DFT results

| crystal | symmetry | functional | result |
|---|---|---|---|
| HfPd4In3 | I4/mmm | r²SCAN | nearest neighbours (Hf–Pd) 2.81 Å; nearest neighbours (Pd–In) 2.81 Å |
| C8H9BO5 | P-1 | r2SCAN+rVV10 | electrons per atom (filled shells, O 2p) 4.7; band centre from the valence band top (filled shells, O 2p) -3.96 eV |